With PBEsol, we obtain for Ge_In (site 1 of 2) in Pd3InAs (P1) (1 in 6) a substitution energy of 0.07 eV.

Calculations on a (100)-oriented VPd5Au2 surface (I4/mmm) (3.9 Å film) with HSE06 yield a computed band gap of 0.00 eV.

With r2SCAN, we obtain for Re_Ga in chalcopyrite silver gallium ditelluride (1 in 8) a lattice constant a of 6.341 Å, a lattice constant c of 12.16 Å, a mean distance from the doped site to its 4 nearest neighbours of 2.565 Å and a change in volume per atom of -0.325 %.

Calculations on a (11-20)-oriented Hg3S2Se surface (P3m1) (4.2 Å film) with r²SCAN+D4 yield a surface energy of 0.25 J/m².

Calculations on RbTiSe2 (C2/c) with SevenNet-0 (machine-learned potential) yield a formation energy of -1.30 eV per atom.

With HSEsol, we obtain for a thin (010)-oriented layer of Sr2CuGe2 (about 9 Å thick (on the ordered crystal's own axes), with La for the outermost Sr) a work function of 3.10 eV.

With rev-vdW-DF2, we obtain for the (010) surface of CdSbO2Cl (P21/m) (12.0 Å film) an electron affinity of 3.74 eV.

With HSE06, we obtain for a neutral Sc vacancy in Sc2CoAl3 (P63/mmc) (36-atom cell, from the pure elements) (remark: doubtful: it includes the strain energy of another functional's geometry) a formation energy of 2.79 eV.

Calculations on Zr2NbCo4Ge4 (Imm2) with HISS (remark: doubtful: it includes the strain energy of another functional's geometry) yield an energy of mixing from Nb3Co4Ge4 and Zr3Co4Ge4 in the Immm structure of -1.081 meV/atom.

Calculations on a thin (110)-oriented layer of MgZrZn2 (about 9 Å thick, with In for the outermost Mg) with PBEsol yield a work function of 4.08 eV.

With r2SCAN, we obtain for Li8TeS3 (Pm-3m) a mean electron effective mass of 0.39 electron masses.

Calculations on neutral Au_Sr in Sr2CoAuN (P4/mmm) (30-atom cell, from the pure elements) with HSE06 (remark: doubtful: it includes the strain energy of another functional's geometry) yield a formation energy of 2.28 eV.